Simulation summary

1. the gas-phase dissociative ionization e⁻ + Ni(CO)2(PMe3) → Ni(CO)2⁺ + PMe3 + 2 e⁻: PBE0-D3(BJ)//ωB97X-D3(BJ) (remark: not checked against measurements; the double hybrid and the other functionals disagree) thermochemical threshold Eth(0 K) 9.11 eV
2. dissociative ionization of gaseous TiH2F2 into TiHF2 + H⁺ + 2 e⁻ by electron impact: B2GP-PLYP-D3(BJ)//ωB97X-D3(BJ) (remark: not checked against measurements) thermochemical threshold Eth(0 K) 15.90 eV
3. the gas-phase dissociative electron attachment e⁻ + WCp2H → WCpH + Cp⁻: ωB97M-V//ωB97X-D3(BJ) (remark: not checked against measurements) thermochemical threshold Eth(0 K) 3.63 eV
4. gas-phase dissociative ionization e⁻ + MoCp(NH2) → Mo(NH2)⁺ + Cp + 2 e⁻: CCSD(T)//ωB97X-D3(BJ) (remark: not checked against measurements) thermochemical threshold Eth(0 K) 10.76 eV
5. gas-phase dissociative ionization e⁻ + n-C6H14 → CH3CH2CHCH2CH2CH3 + H⁺ + 2 e⁻, parent molecule: hexane: B2GP-PLYP-D3(BJ)//ωB97X-D3(BJ) (remark: this method's mean absolute error is over its lab check's limit) thermochemical threshold Eth(0 K) 17.67 eV
6. electron attachment to an isolated GaCl(NH2)2 molecule with dissociation into neutral GaCl(NH2) and the NH2⁻ anion: ωB97M-V//ωB97X-D3(BJ) (remark: not checked against measurements) thermochemical threshold Eth(0 K) 3.09 eV
7. gas-phase ion-pair formation e⁻ + BMe2(OH) → BMe(OH)⁺ + CH3⁻ + e⁻: B2GP-PLYP-D3(BJ)//ωB97X-D3(BJ) (remark: not checked against measurements) thermochemical threshold Eth(0 K) 10.50 eV
8. gas-phase dissociative ionization e⁻ + CoCp(C2H4)2 → Co(C2H4)2⁺ + Cp + 2 e⁻: ωB97M-V//ωB97X-D3(BJ) (remark: not checked against measurements) thermochemical threshold Eth(0 K) 8.58 eV